Simulation summary

With r2SCAN+rVV10, we obtain for Y3CoI3 (I4132) (no spin) a crystal density of 5.57 g/cm3, an E_coh per atom of 4.16 eV/atom and a DOS(EF) of 0.532 per eV per atom. Calculations on a neutral Ca vacancy in CaRhTe3 (P21/c) (Ca-rich) with DFT-r2SCAN yield a formation energy of 4.4 eV. Calculations on NaCu3Pt4O12 (Im-3) with DFT-r2SCAN yield a volume of 10 Å³/atom. Calculations on the ScNi4Si (221) surface (Cmmm) (treated as non-magnetic) with DFT-r2SCAN yield a surface energy of 2.2 J m⁻². With DFT-HSE06, we obtain for SiC (P3) a theoretical energy band gap of 3.2 eV. As measured, SiC (4H, P63mc) has a band gap of 3.2 eV (indirect). With G₀W₀@r2SCAN, before the exciton, we obtain for NiHf15O32 (P1) a theoretical G0W0 band gap without excitonic effects of 2.74 eV. With DFT-r2SCAN, we obtain for Zr3As (Cmcm) a G of 53 GPa and a Young's modulus (Y) of 138 GPa. Calculations on monoclinic Sc2O3 with DFT-HSE06 yield a ΔEf of -3.7 eV/atom. Measurements on Sc2O3 (Ia-3) find a formation enthalpy of -1870 kJ/mol. Calculations on the CsInO2 (10-11) surface (R-3m) (alt. termination) with DFT-r2SCAN (remark: may be polar) yield a surface energy of 0.8 J m⁻². With DFT-r2SCAN, we obtain for the Y3Pt8Al19 (10-10) surface (P6_3/mmc) a workfunction of 3.8 eV. With DFT-r2SCAN, we obtain for the Ti4Ni5Sb5 (132) surface (I-4) (treated as non-magnetic) a surface energy of 1.5 J m⁻². Calculations on InSe (Pnnm) with DFT-HSE06 yield a theoretical direct gap Eg^dir of 1.88 eV and a theoretical E_gap with SO coupling of 1.24 eV. When InSe (phase not stated) is measured, the band gap is 1.3 eV (300 K). When InSe (rhombohedral, R3m) is measured, the smallest direct gap is 1.35 eV. Calculations on ThCo4B (P6/mmm) with DFT-r2SCAN yield a theoretical energy band gap of 0.0 eV. Calculations on Cr3SnN (P-4m2) with DFT-r2SCAN yield a ΔEf of -0.2 eV/atom. Calculations on Y5AlSi6O21 (C2) with PBE0 yield a volume of 12 Å³/atom. With vdW-DF3-opt2, we obtain for Li2(NH3)2Te (P-3m1) a net magnetization of 0.0 μB/atom. Calculations on Mo13S25 (Pmma) with r2SCAN+D4, with faces that a learned potential relaxed and DFT didn't yield an E_form of a 5 nm particle from MLFF-relaxed slabs not re-relaxed in DFT of -0.772 eV/atom. Calculations on Ca2U3O4Cl14 (P-1) with r2SCAN+rVV10 yield a volume of 26 Å³/atom. Calculations on La23PdO24(O2)12 (Pm) with DFT-r2SCAN yield a bulk modulus B0 of 117 GPa. With DFT-r2SCAN, we obtain for ErNiIn (P-62m) a ΔEf of -0.6 eV/atom. Calculations on Ta11ReGe24 (C222) with DFT-r2SCAN yield a net magnetization of 0.0 μB/atom. Calculations on a neutral vacancy on the Cd sublattice in KCdAs (P4/nmm) (Cd-rich limit) with r2SCAN+rVV10 yield a formation energy of 1.6 eV. Calculations on ZnSnP2 (Pmc21) with a fit to the RPA's screening (on r2SCAN's bands) yield an inverse screening radius of 1.22 Å⁻¹. Calculations on Lu3Y4Pd4 (I4/mmm) with DFT-r2SCAN yield a bulk modulus B0 of 71 GPa.